crystal, space group, method, result
dilithium carbonate, #9, r²SCAN, shear modulus μ 14.2 GPa; modulus of elasticity in tension 38 GPa
Rb23Pb8Sc15O30, P-1, r²SCAN+rVV10, shear modulus μ 13 GPa; modulus of elasticity in tension 33 GPa
europium zirconium sulfide EuZr4S5, #194, r²SCAN, shear modulus μ 76 GPa; modulus of elasticity in tension 189 GPa
Os4RhIr4 intermetallic, #139, GGA-PBE, shear modulus μ 231 GPa; modulus of elasticity in tension 569 GPa
Y2ReOs3 intermetallic, #194, GGA-PBE, shear modulus μ 46.4 GPa
Ti3Mo intermetallic, #71, r²SCAN, shear modulus μ 53 GPa; modulus of elasticity in tension 141 GPa
Cr2SiO5, #141, r²SCAN, shear modulus μ 113.8 GPa; modulus of elasticity in tension 289 GPa
orthorhombic caustic soda, -, GGA-PBE, shear modulus μ 14.5 GPa; modulus of elasticity in tension 35 GPa
Hg5O3Br, #2, r²SCAN+rVV10, shear modulus μ 11 GPa; modulus of elasticity in tension 29 GPa
rhodochrosite (manganese(II) carbonate), #167, r²SCAN+U, shear modulus μ 47 GPa; modulus of elasticity in tension 124 GPa
Os2TiAl intermetallic, #225, r²SCAN, shear modulus μ 122 GPa; modulus of elasticity in tension 317 GPa
manganese rhodium silicide MnRhSi, #62, r²SCAN, shear modulus μ 77 GPa; modulus of elasticity in tension 198 GPa